First-principles data

RPBE gives an Al3Co2Fe3(11-20) slab (space group R3m, No. 160) (remark: on (11−20), next to Al, Co and Fe) a final-state energy EFS for N2 dissociation (adjacent fragments, RPBE) of -0.58 eV.
r2SCAN predicts that Y6OsO12 (space group R-3) (remark: the magnetic order is undecided) has a maximum atomic magnetic moment μ_max of 0.90 Bohr magnetons, a μ_0M_s of 0.00 T and an energy of the lowest non-ferromagnetic order relative to the ferromagnetic state of 0.0 meV per magnetic atom.
an optimally tuned hybrid (PBE-based, with a spin-orbit correction) gives InGaTeSe (space group P-6m2) a min. direct gap minus Eg (optimally tuned hybrid DFT) of 0.00 eV.
the study of adsorption in HSE06+D4 (starting from r2SCAN's structures) predicts that a CuIn2PSe2(001) slab (space group I-4m2, No. 119) has an adsorption energy of hydrogen from HSE06 with the D4 dispersion correction of 1.43 eV.
RPBE predicts that a Cu4GdIn(100) slab (space group F-43m, No. 216) has a ΔE_H (RPBE) of -0.51 eV, a RPBE-calculated adsorption energy E_ads for CH3 of 0.49 eV and a H adsorption energy minus CH3 adsorption energy (RPBE) of -1.00 eV.
r2SCAN+rVV10 gives CuMgNaTe2 (space group P2/m, No. 10) a mean atomic volume of 25.8 Å³/atom.
r2SCAN+rVV10 gives an Ir2O12Y5(11-2) slab (space group C2/m, No. 12) a vacuum work function of 4.60 eV.
r2SCANh predicts that Ag8Cd4FeS4Se12Sn3 (space group Cm, No. 8) has a D_calc of 5.49 g/cm³ and a formation energy with respect to competing phases of 29 meV per atom.